Calculated properties

[r2SCAN+rVV10 shifted to the HSE06 gap] Ag4IBrCl2 (I-4): n(0) = 1.98, electronic dielectric constant = 3.94, RI at 589 nm = 2.08, birefringence Δn at long wavelengths = 0.027, Δn at 589 nm = 0.027, absorption threshold for vertical transitions at α = 1 μm⁻¹ = 2.52 eV
[r2SCAN+U shifted to the HSE06 gap] NiV(PO4)2 (P21/m): n(0) = 1.91, electronic dielectric constant = 3.64, RI at 589 nm = 1.97, birefringence Δn at long wavelengths = 0.253, Δn at 589 nm = 0.314, Abbe number = 15
[r2SCAN shifted to the HSE06 gap] CaHf15O31 (P1): n(0) = 2.08, electronic dielectric constant = 4.32, RI at 589 nm = 2.11, birefringence Δn at long wavelengths = 0.042, Δn at 589 nm = 0.046, Abbe number = 47
[r2SCAN+rVV10 shifted to the HSE06 gap] Sr5Se7 (P-1): n(0) = 2.28, electronic dielectric constant = 5.19, RI at 589 nm = 2.48, birefringence Δn at long wavelengths = 0.453, Δn at 589 nm = 0.670, absorption threshold for vertical transitions at α = 1 μm⁻¹ = 2.62 eV
[r2SCAN+rVV10 shifted to the HSE06 gap] C12H16NiO2S8 (P-1): n(0) = 2.48, electronic dielectric constant = 6.16, RI at 589 nm = 2.02, birefringence Δn at long wavelengths = 1.339, Δn at 589 nm = 0.452, absorption threshold for vertical transitions at α = 1 μm⁻¹ = 0.96 eV
[r2SCAN+rVV10 shifted to the HSE06 gap] TlYSe2 (R-3m): n(0) = 2.73, electronic dielectric constant = 7.45, RI at 589 nm = 2.99, birefringence Δn at long wavelengths = 0.106, Δn at 589 nm = 0.140, absorption threshold for vertical transitions at α = 1 μm⁻¹ = 2.86 eV
[r2SCAN shifted to the HSE06 gap] Ba3HoRu2O9 (P63/mmc): n(0) = 2.44, electronic dielectric constant = 5.94, RI at 589 nm = 2.33, birefringence Δn at long wavelengths = 0.346, Δn at 589 nm = 0.795, absorption threshold for vertical transitions at α = 1 μm⁻¹ = 1.70 eV
[r2SCAN+rVV10 shifted to the HSE06 gap] C8H20F6N4O6PRh2 (P-1): n(0) = 1.72, electronic dielectric constant = 2.97, RI at 589 nm = 1.80, birefringence Δn at long wavelengths = 0.182, Δn at 589 nm = 0.340, absorption threshold for vertical transitions at α = 1 μm⁻¹ = 1.87 eV
[r2SCAN shifted to the HSE06 gap] Sr2CeZnS5 (Cmc21): n(0) = 2.38, electronic dielectric constant = 5.66, RI at 589 nm = 2.61, birefringence Δn at long wavelengths = 0.113, Δn at 589 nm = 0.180, absorption threshold for vertical transitions at α = 1 μm⁻¹ = 2.28 eV
[r2SCAN+U shifted to the HSE06 gap] Ra3CoTa2O9 (P-3m1): n(0) = 2.09, electronic dielectric constant = 4.36, RI at 589 nm = 2.13, birefringence Δn at long wavelengths = 0.014, Δn at 589 nm = 0.015, Abbe number = 35
[r2SCAN+rVV10 shifted to the HSE06 gap] RbLiBeBr4 (P21/m): n(0) = 1.76, electronic dielectric constant = 3.10, RI at 589 nm = 1.79, birefringence Δn at long wavelengths = 0.008, Δn at 589 nm = 0.008, Abbe number = 40
[r2SCAN+rVV10 shifted to the HSE06 gap] Hg3BrF (Imm2): n(0) = 2.64, electronic dielectric constant = 6.99, RI at 589 nm = 2.86, birefringence Δn at long wavelengths = 1.138, Δn at 589 nm = 1.289, absorption threshold for vertical transitions at α = 1 μm⁻¹ = 1.54 eV